{"compound": "Cd4Zn2S3Se3", "space_group": "P3m1, #156", "method": "PBEsol", "wavenumber of the lowest-lying optical phonon at the Brillouin zone centre (negative if imaginary) [cm⁻¹]": 24.02}